Computed values

Within transition-state theory on RPBE//r2SCAN+rVV10, the reaction O-Hf(NEtMe)3* + N2H4 → O-Hf(NEtMe)2(NHNH2)* + HNEtMe (co-reactant's ligand exchange; following O-H* + Hf(NEtMe)4 → O-Hf(NEtMe)3* + HNEtMe; the grafted Hf is bonded to one O and one OH of the surface) on α-cristobalite SiO2(101) with single silanols (one OH per surface Si) at 4.9 per nm² (periodic surface cell, 1.63 nm²) (remark: r2SCAN+rVV10 missed its lab check on barriers; a barrierless path may exist; a higher saddle may lie on the way; a lower path may exist) is found to have a log rate (base 10, s⁻¹ per free site) with the gas at 1 Torr as the initial state, at 200 °C of -10.5, a log rate (base 10, s⁻¹ per free site) with the gas at 1 Torr as the initial state, at 300 °C of -8.6, a log rate (base 10, s⁻¹ per free site) with the gas at 1 Torr as the initial state, at 400 °C of -7.3, a log10 of the surface reaction rate constant in s⁻¹, starting from the adsorbed state, at 100 °C of -3.5, a log10 of the surface reaction rate constant in s⁻¹, starting from the adsorbed state, at 200 °C of -0.1 and a log10 of the surface reaction rate constant in s⁻¹, starting from the adsorbed state, at 300 °C of 2.1.
Within transition-state theory on HSE06-D3(BJ)//r2SCAN+rVV10, the reaction SiH2Cl2(g) → SiH2Cl* + Cl* (dissociative adsorption) at neighbouring atoms of two dimers in one row (bare Si and bare Si) on otherwise H-terminated Si(001)-(2×1) (periodic surface cell, 2.36 nm²) (remark: r2SCAN+rVV10 missed its lab check on barriers) is found to have a log rate (base 10, s⁻¹ per free site) with the gas at 1 Torr as the initial state, at 400 °C of 2.8, a log rate (base 10, s⁻¹ per free site) with the gas at 1 Torr as the initial state, at 600 °C of 2.6, a log rate (base 10, s⁻¹ per free site) with the gas at 1 Torr as the initial state, at 800 °C of 2.5, a log rate (base 10, s⁻¹ per free site) with the gas at 1 Torr as the initial state, at 1000 °C of 2.4, a log10 of the surface reaction rate constant in s⁻¹, starting from the adsorbed state, at 400 °C of 9.8 and a log10 of the surface reaction rate constant in s⁻¹, starting from the adsorbed state, at 600 °C of 10.3.